Formula  Space group  System  Theory  Remark  Result
Pt3TeSSe4  Cm  I substituting for Se (site 1 of 4), 1 in 12  r2SCAN+rVV10  -  density of states within about 0.4 eV of the Fermi energy 0.279 states/eV per atom
MoZrN2  P-6m2  neutral H interstitial, simulation box of 32 atoms  PBEsol  -  density of states within about 0.4 eV of the Fermi energy 0.414 states/eV per atom
MnVB4  Pmmm  -  LDA  -  density of states within about 0.4 eV of the Fermi energy 0.476 states/eV per atom; spin polarization near the Fermi level 4.55 %; largest local spin magnetic moment μ_spin 1.515 μB
NiCo2S4  Fd-3m  -  r2SCAN  -  density of states within about 0.4 eV of the Fermi energy 0.531 states/eV per atom
MnHgO3  Pm-3m  -  PBEsol  doubtful  density of states within about 0.4 eV of the Fermi energy 0.378 states/eV per atom; spin polarization near the Fermi level 64.16 %
TbYFe4  F-43m  Zr substituting for Y, 1 in 4  PBEsol  doubtful  density of states within about 0.4 eV of the Fermi energy 1.900 states/eV per atom; spin polarization near the Fermi level -55.84 %
Li2BaSi  Pmmn  neutral Ba interstitial, 32-atom cell  PBE  -  density of states within about 0.4 eV of the Fermi energy 0.307 states/eV per atom
Ge2SbGaTe5  P3m1  -  rSCAN  doubtful: the average over energy may be far from the value at the Fermi level itself, and can even change the other way  density of states within about 0.4 eV of the Fermi energy 0.298 states/eV per atom
pyrite-type PtBi2  Pa-3  Ag substituting for Pt, 25% Ag  r2SCAN  -  density of states within about 0.4 eV of the Fermi energy 0.408 states/eV per atom
NbTi2N3  Pmmm  C substituting for N (site 3 of 4), 16.7% C-doped  LDA  -  density of states within about 0.4 eV of the Fermi energy 0.421 states/eV per atom
TiNbCN  P-6m2  neutral Nb vacancy (next to 5 C), 36-atom cell  rev-vdW-DF2  -  density of states within about 0.4 eV of the Fermi energy 0.401 states/eV per atom
Mo3TiCN3  P3m1  W substituting for Mo (site 1 of 3), 16.7% W-doped  r2SCAN  -  density of states within about 0.4 eV of the Fermi energy 0.477 states/eV per atom